DFT results

HgCu2SiS4 in Pmn21, (110) facet, outermost layer HgS, subsurface CuS; DFT (r2SCAN); vertical relaxation of surface sulfur (negative towards the centre of the slab) 0.06 Å; vertical relaxation of surface mercury (negative towards the centre of the slab) -0.48 Å
Mg0.233Ca0.767CN2 in R-3m, random alloy; hybrid DFT (HSE06); calculated bandgap 4.88 eV
2H-AlCuO2 in P63/mmc, Cu-on-Al antisite defect (Cu_Al); hybrid DFT (HSE06) (remark: further charges may be stable); transition level ε(0/−) measured from the VBM 0.61 eV; transition level ε(0/−) measured down from the CBM 2.89 eV; transition level ε(−/2−) measured from the VBM 3.18 eV; transition level ε(−/2−) measured down from the CBM 0.31 eV
Rh8Sr3B6 in Fmmm, (001) facet, outermost layer SrB2, subsurface 3 Rh and, on the other side, outermost layer 3 Rh, subsurface 2 B; DFT (r2SCAN); mean surface energy γ 1.99 J/m²; mean surface stress (fxx + fyy)/2 (tension positive) 0.1 N/m
SrMg2Sb2 in P-3m1, Te on Sb's site; hybrid DFT (HSE06); transition level ε(+/0) measured from the VBM 1.48 eV; transition level ε(+/0) measured down from the CBM 0.02 eV
LaMg3Bi3 in R-3, Al on Mg's site, in the growth that favours it most; r2SCAN+rVV10 with HSE06 band edges (remark: further charges may be stable); formation energy (charge +1, Fermi level at VBM) 0.15 eV; formation energy (charge 0, Fermi level at VBM) 1.12 eV
BaGeO3 in P212121, vacancy-mediated Ba self-diffusion, ion charge: 2, path: the easiest that leads in all three directions; r2SCAN on a learned potential's paths; 3D migration barrier 1.45 eV
SnHf3Sr4O12 in P-1, Al on the Hf site (Al_Hf), site 1a at 0 0 0; r2SCAN with HSE06 band edges (remark: further charges may be stable); full width at half maximum of the emission band at room temperature for electron capture at charge 0 0.67 eV
Mg3NF3 in Pm-3m, (100) surface, ending in MgF2 over Mg2NF, from the bulk band edges; hybrid DFT (HSE06); ionization energy 5.24 eV
Hf2Ba3O7 in I4/mmm, (100) facet, outermost layer Hf2Ba3O7, subsurface Hf2Ba3O7, from the bulk band edges; hybrid DFT (HSE06); electron affinity χ 0.05 eV
Pr5Si2O17Se3F in P-1, vacant Pr site (Vac_Pr), site 2i at 0.35 0.47 0.26, in the growth that favours it most; r2SCAN with HSE06 band edges (remark: further charges may be stable); formation energy for EF in the middle of the band gap 1.74 eV
Zn2HgSe3 in Cc, F on the Se site (F_Se), site 4a at 0.14 0.09 0.4; hybrid DFT (HSE06); transition level ε(+/−) measured from the VBM 1.26 eV; transition level ε(+/−) measured down from the CBM 0.18 eV